Computed values

Hf₃CO₂ (I4/mmm), on the lattice of Hf3CN2 by DFT (r2SCAN) → density of states within about 0.2 eV of the Fermi level 0.334 states/eV per atom, Drude plasma energy (mean over directions) 6.677 eV, Drude plasma energy (in the basal plane) 7.671 eV, Drude plasma energy (along c) 4.004 eV, resistivity times mean free path, ρλ (mean over directions) 9.230 10⁻¹⁶ Ω m², resistivity times mean free path, ρλ (in the basal plane) 7.403 10⁻¹⁶ Ω m²
delta-Pd₂Al₃ by r2SCAN+SOC → density of states within about 0.2 eV of the Fermi level 0.216 states/eV per atom
Cu₇Si (Fm-3m), +1% uniaxial strain along [110], other dimensions held by DFT (r2SCAN) → density of states within about 0.2 eV of the Fermi level 0.255 states/eV per atom, energy relative to the unstrained cell 0.960 meV/atom, uniaxial stress, positive in tension 2.633 GPa
Hf₄RhCu (P4/mmm) by r2SCAN+SOC → density of states within about 0.2 eV of the Fermi level 0.555 states/eV per atom
GeSn₄C (Cm), at 3 GPa by DFT (LDA) → density of states within about 0.2 eV of the Fermi level 0.135 states/eV per atom
PdCu₃ (I4/mmm) by DFT (r2SCAN) → density of states within about 0.2 eV of the Fermi level 0.315 states/eV per atom, mean Fermi velocity 8.347 10⁵ m/s, Drude plasma energy (mean over directions) 7.260 eV, Drude plasma energy (in the basal plane) 7.032 eV, Drude plasma energy (along c) 7.696 eV, resistivity times mean free path, ρλ (mean over directions) 8.693 10⁻¹⁶ Ω m²
LaIrRh (Imma) by BLYP → density of states within about 0.2 eV of the Fermi level 0.532 states/eV per atom
Lu₃TaN₄ (Cmmm) by DFT-PBEsol → density of states within about 0.2 eV of the Fermi level 0.213 states/eV per atom, shear modulus (Hill average) 171.9 GPa, Young's modulus (Hill average) 412.5 GPa, Poisson's ratio (Hill average) 0.199, longitudinal speed of sound in a polycrystal 5.910 km/s, transverse speed of sound in a polycrystal 3.622 km/s